Computed values

r²SCAN run on TiRuIrAl (F-43m, No. 216) finished: minimum optical phonon frequency ω_min at the Γ point (imaginary modes negative) = 217.8 cm^-1